1. Sc-Cd-Ag compound Sc<sub>8</sub>Cd<sub>3</sub>Ag (space group C2/m), +3.38% [010]/[100] shear strain: DFT (PBEsol) density of states within about 0.4 eV of the Fermi energy 1.380 states/eV per atom, strain-induced change in total energy 1.670 meV per atom, shear stress τ 0.819 GPa
2. Fe-Pd-Ni compound FePdNi (space group P-6m2): r2SCAN meta-GGA volume 13 Å^3/atom
3. MnAg3 (space group P4/nmm): r2SCAN meta-GGA density of states within about 0.2 eV of the Fermi energy 0.445 states/eV per atom, spin polarization around the Fermi energy -33.10 %, maximum spin magnetic moment on a single atom 3.785 μB
4. V-Cr-Ru compound V<sub>2</sub>Cr<sub>3</sub>Ru (space group R-3m), in the unit cell of Ta<sub>2</sub>Cr<sub>3</sub>Ru: PBEsol+DMFT calculated bandgap 0.0 eV
5. Mn-Ni compound Mn<sub>2</sub>Ni<sub>3</sub> (space group I4/mmm): DFT (PBEsol) (remark: not the ground state; doubtful: it relaxed to a cell whose proportions differ from the given one's by over 8%) volume 11 Å^3/atom
6. Pt-Co-In compound PtCo<sub>4</sub>In (space group P-6m2): PBEsol+DMFT largest long-lived d-shell local moment in the paramagnetic state 1.049 μB, largest unscreened (instantaneous) d-shell local moment 1.691 μB, quasiparticle mass enhancement 2.598
7. Co-Ni compound Co<sub>5</sub>Ni (space group Cmmm): DFT (PBEsol) bulk modulus B 241 GPa
8. Pu-In compound PuIn<sub>3</sub> (space group Pm-3m): HSE06 hybrid DFT (remark: not the ground state) total magnetic moment per atom 1.4 Bohr magnetons per atom
9. lead tin zinc telluride (PbSn<sub>2</sub>ZnTe<sub>4</sub>) (space group P2/m): DFT (PBEsol) density of states within about 0.2 eV of the Fermi energy 0.203 states/eV per atom
10. G-phase MnAl<sub>12</sub>, biaxially strained by -1.5% in the (001) plane: PBEsol+DMFT largest long-lived d-shell local moment in the paramagnetic state 0.196 μB, largest unscreened (instantaneous) d-shell local moment 1.922 μB, quasiparticle mass enhancement 1.078
11. aluminum molybdenum nitride (AlMoN<sub>2</sub>) (space group Pmma): r2SCAN meta-GGA mass per unit volume 6.644 g/cm3, average nearest-neighbor distance ⟨d<sub>NN</sub>⟩ 2.061 Å, cell parameter a 5.045 Å, unit-cell parameter b 2.797 Å, c lattice constant 5.347 Å, ⟨d⟩ from the Al site to its 6 NNs 2.035 Å
12. Se (space group C2/c): PBEsol+D3 average electron effective mass 0.23 m₀
13. TaNiPt (space group C2/m), +2% biaxial strain in the (001) plane: DFT (PBEsol) density of states within about 0.4 eV of the Fermi energy 0.576 states/eV per atom, strain-induced change in total energy 15.41 meV per atom, average in-plane stress (tensile positive) 8.039 GPa
14. RhCu2Al4 (space group Cmmm), +2% biaxial strain in the (001) plane, other dimensions held: DFT-LDA density of states within about 0.2 eV of the Fermi energy 0.245 states/eV per atom
15. Hf2TiMoO8 (space group C2/m, No. 12): r2SCAN meta-GGA mass per unit volume 7.438 g/cm3, average nearest-neighbor distance ⟨d<sub>NN</sub>⟩ 1.999 Å, cell parameter a 9.447 Å, unit-cell parameter b 6.284 Å, c lattice constant 4.729 Å, lattice parameter β (conventional cell) 90.29 degrees
16. Cd<sub>5</sub>Hg<sub>2</sub>STe<sub>6</sub> (space group Cm): PET-OMat-S+D3(BJ) (machine-learned potential) bulk modulus B 41 GPa
17. AgCd (space group Pm-3m), +2.25% biaxial strain in the (001) plane, other dimensions held: WC density of states within about 0.2 eV of the Fermi energy 0.262 states/eV per atom, mean Fermi velocity ⟨v<sub>F</sub>⟩ 14.97 10⁵ m/s, strain-induced change in total energy 10.76 meV per atom, average in-plane stress (tensile positive) 3.891 GPa
18. Rb2NbBr6 (space group C2/m): MS-B86bl (remark: doubtful: it includes the strain energy of another functional's geometry) formation enthalpy -1.3 eV atom⁻¹
19. HfSi<sub>3</sub>C<sub>4</sub> (space group Amm2): DFT (PBEsol) formation enthalpy -0.1 eV atom⁻¹
20. strontium copper oxide (Sr<sub>2</sub>CuO<sub>3</sub>) (space group Immm), under biaxial strain of +3% in the (100) plane, other dimensions fixed: r2SCAN meta-GGA average nearest-neighbor distance ⟨d<sub>NN</sub>⟩ 2.183 Å, distance from strontium to the closest atom in its first coordination shell 2.583 Å, largest Sr–ligand distance in the first coordination shell 2.683 Å
21. Cs<sub>2</sub>PbF<sub>2</sub>Br<sub>4</sub> (space group C2/m): HSE06 hybrid DFT ⟨d⟩ from the Pb site to its 2 NNs 2.116 Å
22. bismuth sulfide (Bi<sub>2</sub>S<sub>3</sub>) (space group P2<sub>1</sub>/m), in the unit cell of Bi<sub>2</sub>Se<sub>3</sub>: r2SCAN meta-GGA average nearest-neighbor distance ⟨d<sub>NN</sub>⟩ 2.701 Å, average distance from the S site to its first coordination shell 2.904 Å
23. Hf-Zr-Zn compound HfZr<sub>4</sub>Zn<sub>5</sub> (space group P4/mmm), uniaxial strain ∥ [100]: -1.6%: PET-OMat-S (machine-learned potential) volume 18 Å^3/atom
24. copper silver iridium bromide (CuAgIrBr<sub>6</sub>) (space group R3), under biaxial strain of +2.4% in the (0001) plane, other dimensions fixed: PBEsol+DMFT calculated bandgap 0.0 eV
25. Lu-Co compound LuCo (space group Cmcm): MS-PBEl formation enthalpy -0.2 eV atom⁻¹
26. rubidium thallium indium chloride (RbTlIn<sub>2</sub>Cl<sub>4</sub>) (space group P2/m): r2SCAN meta-GGA (remark: doubtful) reciprocal of the direction-averaged inverse hole effective mass 0.451 m₀
27. Zr2PdSi2 (space group Immm): PBEsol+DMFT largest long-lived d-shell local moment in the paramagnetic state 0.012 μB, largest unscreened (instantaneous) d-shell local moment 0.794 μB, quasiparticle mass enhancement 1.006
28. zirconium telluride (ZrTe) (space group Fm-3m): HSE06 hybrid DFT density of states within about 0.2 eV of the Fermi energy 0.768 states/eV per atom, mean Fermi velocity ⟨v<sub>F</sub>⟩ 7.865 10⁵ m/s, total-energy difference E − E_P-6m2 506.5 meV per atom
29. MoRh3Al2 (space group P4/mmm), +0.75% uniaxial strain along [001]: DFT-LDA (remark: doubtful: the average over energy may be far from the value at the Fermi level itself, and can even change the other way) density of states within about 0.2 eV of the Fermi energy 0.415 states/eV per atom
30. perovskite SrBiO<sub>3</sub>: r2SCAN-L photon energy at which the absorption coefficient reaches 10 μm⁻¹ 1.213 eV, R at 589 nm 11.82 %, real refractive index (589 nm) 1.975, extinction coefficient at 589 nm 0.329, real refractive index (193 nm) 1.750, extinction coefficient at 193 nm 1.435
31. Ag-Cu-Sn compound AgCu<sub>5</sub>Sn<sub>2</sub> (space group Pmm2): HSE06 hybrid DFT (remark: doubtful: it includes the strain energy of another functional's geometry) formation enthalpy 0.0 eV atom⁻¹
32. β-Al2TiO5 (space group Cmcm): HSE06 hybrid DFT polycrystalline transverse sound velocity 5.310 km/s, Debye temperature (elastic) 814.9 K